bare Ru(0001), reaction Ru(tmm)(CO)3 → Ru(tmm)(CO)2* + CO* (Ru(tmm)(CO)3 = tricarbonyl(trimethylenemethane)ruthenium) at a full inhibitor layer of 1,3-dimethylimidazol-2-ylidene (bound by IMe → C5H7N2* + ½ H2; 3.8 per nm²), 1.57 nm² cell; r2SCAN+rVV10 (remark: not checked against measurements; from a constrained structure, not a true saddle); transition-state energy referenced to the reactants at infinite separation: 3.55 eV; activation barrier relative to the adsorbed state: 4.09 eV; ΔETS = ETS(with inhibitor) − ETS(without inhibitor), best site on each surface: 7.49 eV
pair of neutral P and Mo atoms in vacuum, lowest electronic state found; scalar-relativistic r2SCAN; energy of the second-lowest electron configuration found relative to the lowest at r = 1.3 Å: 0.27 eV